Calculated properties

## RuAl (ruthenium aluminide) (Pm-3m, no. 221), Mo substituting for Al at the unstable stacking fault for [001] slip on the (110) plane
r²SCAN results
remark: this method probably overstates the magnetism
magnetic moment of the molybdenum atom on the lattice site closest to the fault: 0.04 μB
magnetic moment of the molybdenum atom at a site remote from the fault plane: 0.00 μB

## Ru (ruthenium) (P63/mmc, no. 194), Mo impurity on the (0001) surface, (01-19) vicinal, no reconstruction, terraces averaging 10.5 Å in width separated by alternating A- and B-type steps, for the close-packed A-step with a square microfacet, coverage of one Mo per 8.1 Å of step, Mo adatom in a threefold hcp hollow of the terrace
PBEsol results
Mo magnetic moment: 0.0 μB

## Ti2N (dititanium nitride) (P42/mnm, no. 136), Mo_i center
r²SCAN results
Mo magnetic moment: 0.0 μB
V_rel: 14.1 Å³
minimum Mo-Ti distance: 2.16 angstrom
minimum Mo-N distance: 2.30 angstrom

## Ta2C (tantalum hemicarbide) (P-3m1, no. 164), Mo diffusion via vacancies, on the Ta sublattice, in a pair with one Ta vacancy
r²SCAN results
local magnetic moment on Mo in the most stable configuration: 0.0 μB
relaxation volume Ω_rel of the lowest-energy state: -4.3 Å³
minimum Mo-C distance in the ground state: 2.12 angstrom

## Cu (copper) (Fm-3m, no. 225), Mo diffusion via vacancies, on the Cu sublattice, in a pair with one Cu vacancy
optB86b-vdW on r²SCAN geometries results
transition-state molybdenum magnetic moment: 0.0 μB

## Zr (zirconium) (P63/mmc, no. 194), Mo_Zr center
r²SCAN results
Mo magnetic moment: 0.0 μB
V_rel: -9.7 Å³
minimum Mo-Zr distance: 2.91 angstrom

## Ti5Si3 (P63/mcm), Mo on Si's site
r²SCAN results
Mo magnetic moment: 0.0 μB
V_rel: 4.8 Å³
minimum Mo-Ti distance: 2.57 angstrom
minimum Mo-Si distance: 2.78 angstrom

## Ag (silver) (Fm-3m, no. 225), Mo substituting for Ag at an intrinsic stacking fault (ISF) on (111)
r²SCAN results
magnetic moment of the molybdenum atom on the lattice site closest to the fault: 2.97 μB
magnetic moment of the molybdenum atom at a site remote from the fault plane: 2.91 μB